Formula & Symmetry & Theory & Result \\
\hline
Ti$_{2}$CuIn & P4/mmm & r²SCAN & 5p-projected electron count per In site in the occupied bands 2.5; E$_{F}$-referenced center of mass of the occupied In 5p partial DOS -3.24 eV \\
TiNi$_{4}$As$_{2}$ & P4$_{2}$/mnm & r²SCAN & 4p-projected electron count per As site in the occupied bands 3.9; E$_{F}$-referenced center of mass of the occupied As 4p partial DOS -5.28 eV \\
Cs$_{3}$Bi(PO$_{4}$)$_{2}$ & P$\bar{3}$m1 & r²SCAN & 5p-projected electron count per Cs site in the occupied bands 5.9; band center ε_5p − E$_{VBM}$ of occupied Cs states -6.73 eV; 6s-projected electron count per Bi site in the occupied bands 1.8; band center ε_6s − E$_{VBM}$ of occupied Bi states -7.71 eV; 6p-projected electron count per Bi site in the occupied bands 1.2; band center ε_6p − E$_{VBM}$ of occupied Bi states -5.23 eV \\
La$_{2}$Ni$_{4}$InSn$_{3}$ & P$\bar{4}$m2 & r²SCAN & 5d-projected electron count per La site in the occupied bands 2.2; E$_{F}$-referenced center of mass of the occupied La 5d partial DOS -2.31 eV; 4f-projected electron count per La site in the occupied bands 0.2; E$_{F}$-referenced center of mass of the occupied La 4f partial DOS -1.56 eV; 3d-projected electron count per Ni site in the occupied bands 8.9; E$_{F}$-referenced center of mass of the occupied Ni 3d partial DOS -1.64 eV \\
Ra$_{3}$CoN$_{3}$ & P6$_{3}$/m & r²SCAN & 3d-projected electron count per Co site in the occupied bands 7.2; E$_{F}$-referenced center of mass of the occupied Co 3d partial DOS -3.77 eV; 2p-projected electron count per N site in the occupied bands 4.4; E$_{F}$-referenced center of mass of the occupied N 2p partial DOS -2.83 eV \\
Ti3Zn4Ga2 & C2/m & r²SCAN & 4p-projected electron count per Ga site in the occupied bands 3.2; E$_{F}$-referenced center of mass of the occupied Ga 4p partial DOS -3.15 eV \\
ordered Hf$_{0.5}$Ti$_{0.5}$PdCuIn & P$\bar{4}$m2 & r²SCAN & 3d-projected electron count per Cu site in the occupied bands 9.7; E$_{F}$-referenced center of mass of the occupied Cu 3d partial DOS -3.30 eV; 5s-projected electron count per In site in the occupied bands 1.1; E$_{F}$-referenced center of mass of the occupied In 5s partial DOS -6.62 eV; 5p-projected electron count per In site in the occupied bands 2.7; E$_{F}$-referenced center of mass of the occupied In 5p partial DOS -3.17 eV \\
CaNiRh$_{2}$Ga$_{4}$ & R$\bar{3}$m & r²SCAN & 3d-projected electron count per Ni site in the occupied bands 8.9; E$_{F}$-referenced center of mass of the occupied Ni 3d partial DOS -2.18 eV; 4d-projected electron count per Rh site in the occupied bands 8.4; E$_{F}$-referenced center of mass of the occupied Rh 4d partial DOS -2.82 eV; 4s-projected electron count per Ga site in the occupied bands 1.2; E$_{F}$-referenced center of mass of the occupied Ga 4s partial DOS -6.95 eV \\
BaCdS$_{2}$ & Pnma & r2SCAN+rVV10 & 5p-projected electron count per Ba site in the occupied bands 6.0; band center ε_5p − E$_{VBM}$ of occupied Ba states -11.94 eV; 4d-projected electron count per Cd site in the occupied bands 10; band center ε_4d − E$_{VBM}$ of occupied Cd states -7.76 eV; 3p-projected electron count per S site in the occupied bands 5.3; band center ε_3p − E$_{VBM}$ of occupied S states -1.63 eV \\
Cr$_{9}$CoB$_{6}$ & I4/m & r²SCAN & 3d-projected electron count per Cr site in the occupied bands 5.1; E$_{F}$-referenced center of mass of the occupied Cr 3d partial DOS -2.77 eV; 3d-projected electron count per Co site in the occupied bands 7.7; E$_{F}$-referenced center of mass of the occupied Co 3d partial DOS -3.29 eV; 2p-projected electron count per B site in the occupied bands 2.6; E$_{F}$-referenced center of mass of the occupied B 2p partial DOS -4.49 eV \\
NdIr4B4 & P42/n & r²SCAN & 5d-projected electron count per Nd site in the occupied bands 2.1; E$_{F}$-referenced center of mass of the occupied Nd 5d partial DOS -3.43 eV; 5d-projected electron count per Ir site in the occupied bands 7.8; E$_{F}$-referenced center of mass of the occupied Ir 5d partial DOS -4.04 eV; 2p-projected electron count per B site in the occupied bands 2.5; E$_{F}$-referenced center of mass of the occupied B 2p partial DOS -5.32 eV \\
MnNi$_{3}$Al$_{2}$ & P$\bar{3}$m1 & r²SCAN & 3d-projected electron count per Mn site in the occupied bands 5.6; E$_{F}$-referenced center of mass of the occupied Mn 3d partial DOS -3.01 eV; 3d-projected electron count per Ni site in the occupied bands 8.9; E$_{F}$-referenced center of mass of the occupied Ni 3d partial DOS -2.47 eV; 3p-projected electron count per Al site in the occupied bands 2.6; E$_{F}$-referenced center of mass of the occupied Al 3p partial DOS -4.25 eV \\